[r²SCAN] AcIrH₄ [C2/c]: asymmetry parameter of the electric field gradient at Ac = 0.35, iridium electric field gradient (Vzz) = 81.6 ×10²¹ V/m², asymmetry parameter of the electric field gradient at Ir = 0.05, magnitude of e²qQ/h at the Ir site = 1610 MHz, highest pure quadrupole resonance frequency of iridium = 805 MHz
[r²SCAN] suolunite (Ca₂Si₂O₅(OH)₂·H₂O), at 300 K: phonon frequency below which 50% of the heat is carried = 69 cm-1
[r²SCAN] BaAu₆Si [R-3m]: gold electric field gradient (Vzz) = -15.7 ×10²¹ V/m², asymmetry parameter of the electric field gradient at Au = 0.54
[r²SCAN] Mg₂Ni₃Zn [P6₃/mmc]: spectral width of the hyperbolic regime = 0.00 eV